Calculated properties

Crystal	Symmetry	System	Method	Result	observed
AuInTe2	I-42m	-	PET-MAD-S 1.6+D3(BJ) (machine-learned potential)	bulk modulus 23 GPa	-
Al2 O4 Zn1	Cmcm	-	PBEsol	bulk modulus 215 GPa	Al2 O4 Zn1 (gahnite, Fd-3m): bulk modulus = 208.5 GPa (adiabatic, Brillouin scattering)
Nb1 Pd1	P4/nmm	-	MS-B86bl	formation energy -0.32 eV per atom	-
Ag3 Pd4	I4/mmm	on the lattice of Au4Ag3	PBEsol+DMFT	largest lasting moment of a d shell in the paramagnet 0.066 μB; largest instantaneous moment of a d shell 0.634 μB; mass enhancement of the quasiparticles 1.119	-
Mo1 Sn1 W6	Pm-3	-	r2SCAN	density 16.63 g/cm³; mean distance to the nearest neighbour 2.596 Å; lattice constant a 5.087 Å; mean distance from the W site to its 14 nearest neighbours 2.956 Å	-
Ag2 Al9 Cu1	P-3m1	-	r2SCAN	lattice constant a 5.704 Å; lattice constant c 6.772 Å; density 4.544 g/cm³; mean distance to the nearest neighbour 2.757 Å	-
Pb3 Se2 Te3 Zn2	R3m	on the lattice of Hg3Zn2Se2Te3	HSE06	calculated smallest direct gap 1.070 eV	-
Mo1 Zn4	Im-3m	-	LDA	net magnetic moment 0.25 μB per atom	-